Computed values

compound, case, method, remark, segregation energy from a substitutional site in bulk Cu (negative if bound) [eV]
Sc-doped Σ9 (221)[1-10] symmetric tilt grain boundary of fcc Cu, "substituting for Cu 1.6 Å from the boundary plane, one solute atom per 0.77 nm²", r²SCAN, this method missed its lab check, -0.28